DFT results

When an O atom (bonded to 1 In, 2 Ga and 1 Zn; 2.57 Å from the defect) at an O vacancy holding one H (charge +1; as H on metal; the missing O was bonded to 3 In and 1 Zn; nearest metals In at 2.1 Å, In at 2.1 Å, In at 2.5 Å, Zn at 2.7 Å and Ga at 3.1 Å) in a-InGaZnO4 obtained at a quenching rate of 3 K ps⁻¹ is calculated with LAK on r²SCAN geometries (remark: such values missed their lab check; a learned potential made the glass), the ¹⁷O quadrupole coupling constant (C_Q) is 2.02 MHz.